Calculated properties

With G0W0@ωB97X-D3(BJ)//ωB97X-D3(BJ), we obtain for gaseous 1,2,4,5-C6H2F4 (name: 1,2,4,5-tetrafluorobenzene) (remark: not checked against measurements) a binding energy of occupied level 17 (counted from the highest, with levels of like energy grouped) of 21.5 eV, a binding energy of occupied level 18 (counted from the highest, with levels of like energy grouped) of 22.0 eV, a binding energy of occupied level 19 (counted from the highest, with levels of like energy grouped) of 24.7 eV, a binding energy of occupied level 20 (counted from the highest, with levels of like energy grouped) of 25.1 eV, a binding energy of occupied level 21 (counted from the highest, with levels of like energy grouped) of 28.0 eV and a binding energy of occupied level 22 (counted from the highest, with levels of like energy grouped) of 38.7 eV.